With DFT-HSE06, we obtain for the Ni interstitial in non-crystalline N-Si (42.9 at.% Si, balance N) (averaged over sites) (remark: this method missed its lab check in oxides; a learned potential made the glass; only 2 of 6 sites gave a value) a vertical level position in the gap measured from E_V, charge change +1 to 0 of 3.76 eV and a vertical transition level (+1 → 0), depth below the conduction band minimum of 0.53 eV.

Calculations on a Pb atom occupying a Ga site in non-crystalline O0.5714In0.1429Ga0.1429Zn0.1429 (averaged over sites) with DFT-HSE06 (remark: this method missed its lab check; a learned potential made the glass) yield a vertical level position in the gap measured from E_V, charge change 0 to +1 of 0.73 eV, a vertical transition level (0 → +1), depth below the conduction band minimum of 1.96 eV, a vertical level position in the gap measured from E_V, charge change -1 to 0 of 0.73 eV and a vertical transition level (-1 → 0), depth below the conduction band minimum of 1.96 eV.

With DFT-HSE06, we obtain for an In atom occupying an Al site in non-crystalline O0.6Al0.4 (averaged over sites) (remark: this method missed its lab check; a learned potential made the glass) a vertical level position in the gap measured from E_V, charge change -1 to 0 of 2.95 eV, a vertical transition level (-1 → 0), depth below the conduction band minimum of 2.52 eV, a vertical level position in the gap measured from E_V, charge change -2 to -1 of 2.18 eV and a vertical transition level (-2 → -1), depth below the conduction band minimum of 3.28 eV.

With DFT-HSE06, we obtain for a Cd atom occupying a Hf site in non-crystalline O0.625Al0.25Hf0.125 (averaged over sites) (remark: this method missed its lab check; a learned potential made the glass) a vertical level position in the gap measured from E_V, charge change -1 to -2 of 3.27 eV and a vertical transition level (-1 → -2), depth below the conduction band minimum of 2.50 eV.

With DFT-HSE06, we obtain for a Ga atom occupying a Hf site in non-crystalline O0.6667Hf0.3333 (averaged over sites) (remark: this method missed its lab check; a learned potential made the glass) a vertical level position in the gap measured from E_V, charge change -3 to -2 of 2.20 eV and a vertical transition level (-3 → -2), depth below the conduction band minimum of 3.42 eV.

Calculations on a Zr atom occupying a Hf site in non-crystalline O0.4545Hf0.1818Si0.1818N0.1818 (averaged over sites) with DFT-HSE06 (remark: this method missed its lab check in oxides; a learned potential made the glass; only 2 of 6 sites gave a value) yield a vertical level position in the gap measured from E_V, charge change +1 to 0 of 1.88 eV and a vertical transition level (+1 → 0), depth below the conduction band minimum of 2.34 eV.